According to r2SCAN, Ir1 Mg1 Sr1 Zn1 (space group #160) has an Im ε_inter at ħω = 0.5 eV of 66, an Im ε_inter at ħω = 0.75 eV of 30, an Im ε_inter at ħω = 1 eV of 16, an Im ε_inter at ħω = 1.25 eV of 13, an Im ε_inter at ħω = 1.5 eV of 15 and an Im ε_inter at ħω = 2 eV of 20.
At the r2SCAN level, Sn (space group I41/amd) shows a Fermi-level density of states of 0.57 per eV per atom.